Calculated properties

r²SCAN+rVV10 run on BaAuBi (P-6m2) finished: bulk modulus = 47 GPa
r2SCAN run on monoclinic Pt3NiFe (C2/c) finished: magnitude of the Fe spin magnetic moment with spin-orbit coupling = 3.40 μ_B, magnitude of the Ni spin magnetic moment with spin-orbit coupling = 0.91 μ_B, magnitude of the Pt spin magnetic moment with spin-orbit coupling = 0.35 μ_B, net spin moment with SOC = 5.14 μB per formula unit
r2SCAN run on monoclinic RuTiRhSe4 (Cm) finished: minimum Ru–Se interatomic distance = 2.45 Å, minimum Ti–Se interatomic distance = 2.45 Å, minimum Rh–Se interatomic distance = 2.48 Å
r2SCAN run on tetragonal AuRu3Sc4 (P4/mmm), 99Ru nuclear gamma resonance (NGR) spectrum finished: mean isomer shift δ with respect to metallic ruthenium = -0.13 mm/s
r2SCAN run on AmZr2F12 (C2/m) finished: minimum Zr–F interatomic distance = 2.02 Å, minimum Am–F interatomic distance = 2.24 Å
r²SCAN+rVV10 run on triclinic InCuCsBr6 (P1) finished: calculated direct band gap = 0.84 eV
r2SCAN run on Hf4CN (I41md) finished: ratio of absorption cross-section to particle volume for a small sphere suspended in water at wavelengths of 400 to 700 nm = 18 μm²/μm³, ratio of absorption cross-section to particle volume for a small sphere suspended in water at wavelengths of 700 to 1350 nm = 7.5 μm²/μm³
r²SCAN+rVV10 run on trigonal RhLiK2Br6 (P-3m1) finished: magnitude of the Br quadrupole coupling constant = 277 MHz, position of the highest-frequency peak in the bromine NQR spectrum = 139 MHz
r²SCAN+rVV10 run on La4PNTe2 (P2/m) finished: average volume of lanthanum atoms by Bader partitioning = 23.1 Å3, average volume of phosphorus atoms by Bader partitioning = 30.9 Å3, average volume of nitrogen atoms by Bader partitioning = 19.9 Å3, average volume of tellurium atoms by Bader partitioning = 40.0 Å3
r2SCAN run on BaCaGa4 (Immm) finished: CIELAB lightness = 67, CIE a* = 17, b* value = -5, C* (CIELAB color) = 18
r²SCAN+rVV10 run on monoclinic C2H4LiO5P (P21/c) finished: shear modulus = 13.4 GPa, Young modulus = 35.1 GPa, lateral contraction ratio ν = 0.31, ρ = 1.99 g/cm3, bulk modulus (K) = 27.0 GPa, universal anisotropy index (5G_V/GR + KV/KR − 6) = 1.1
r²SCAN with spin–orbit coupling run on C11H15N5O2 (P-1) finished: hole-band spin splitting = 0.00 meV, valence-band spin-splitting strength αv = 0.00 eV Å, spin splitting of the conduction band = 0.00 meV, k-linear conduction-band spin-splitting coefficient = 0.00 eV Å